First-principles data

HSE06 + transition-state theory with r2SCAN prefactors gives interstitial H in amorphous InGaZnO4 of low density (5.24 g/cm³) (mean over samples) (remark: a learned potential made the glass; the activation energy is too high, to judge by measurements) a log D (base 10, D in cm²/s) for the +1 charge state at 100 °C of -18.3, a log D (base 10, D in cm²/s) for the +1 charge state at 200 °C of -14.9, a log D (base 10, D in cm²/s) for the +1 charge state at 300 °C of -12.7 and a log D (base 10, D in cm²/s) for the +1 charge state at 400 °C of -11.1. HSE06 (relaxed in HSE06) + transition-state theory with r2SCAN prefactors gives hydrogen interstitial defect in amorphous In-Ga-Zn oxide of metal composition In:Ga:Zn = 4:1:1 (174-atom sample no. 4) (remark: a learned potential made the glass; the activation energy is too high, to judge by measurements) a log D (base 10, D in cm²/s) for the +1 charge state at 100 °C of -19.3, a log D (base 10, D in cm²/s) for the +1 charge state at 200 °C of -15.3, a log D (base 10, D in cm²/s) for the +1 charge state at 300 °C of -12.7 and a log D (base 10, D in cm²/s) for the +1 charge state at 400 °C of -10.9.